Computed values

InAl2N2As (P3m1), (11-20) surface, 3.5 Å film / DFT (LDA) / calculated smallest direct gap: 1.960 eV
RbAu (Pm-3m), (110) surface, 8.9 Å film / TPSS / ionization energy: 3.64 eV
ZnSiO3 (R32) / PBE+D3 (remark: doubtful: it includes the strain energy of another functional's geometry) / formation energy: -2.09 eV/atom; vs measured: ZnSiO3 (phase not stated): formation enthalpy = -1263 kJ/mol (298 K)
Cu (copper) (Fm-3m), neutral Cu vacancy, cell size N_atoms = 27 / PW91 / density of states within about 0.4 eV of the Fermi level: 0.257 states/eV per atom